DFT-PBEsol gives a neutral Ca-on-Pt antisite (4-fold site) in Ca2Pt3CuGa4 (P-4m2) (30-atom cell) a density of states within about 0.4 eV of the Fermi energy of 0.479 states/eV per atom.

PET-OMAD-S (machine-learned potential) gives the (110) surface of CuBiSF2 (Cmcm) (11.0 Å film) a specific surface energy of 0.30 J/m^2.

DFT-r2SCAN predicts that the (100) surface of Cu8Si (I4/mmm) (11.3 Å film) has a density of states within about 0.2 eV of the Fermi energy of 0.333 states/eV per atom.

PET-OMat-S (machine-learned potential) gives a neutral Co-on-Mo antisite defect in orthorhombic TaMoCo5Al (Amm2) (32-atom cell, from the pure elements) a formation energy of 0.56 eV.

rVV10 predicts that the (001) surface of NaO2 (Pa-3) (10.9 Å film) (remark: doubtful: it includes the strain energy of another functional's geometry) has a specific surface energy of 0.11 J/m^2.

DFT-r2SCAN predicts that a Fe-for-Ga substitution (site 1 of 2) in rhombohedral In2GaAs3 (R3) (1 in 4) has an energy of substitution of 1.52 eV.

DFT-PBEsol gives a thin film exposing the (0001) face of Ti4Al3 (about 11 Å thick, with In for the outermost Al) a density of states within about 0.2 eV of the Fermi energy of 1.057 states/eV per atom, a degree of spin polarisation around EF of 2.21 % and a maximum atom-resolved spin moment of 0.326 μ_B.

DFT-PBEsol gives the (0 1 0) surface of orthorhombic Sc2Pd2Ge3 (Cmcm) (8.8 Å film) a work function Φ of 4.49 eV.